InPb3Al8 (P-3m1) by PBE (remark: doubtful: the cell and its end members may not have kept one structure) → mixing enthalpy with respect to P3̄m1 InAl₂ and P3̄m1 PbAl₂ 6.875 meV/atom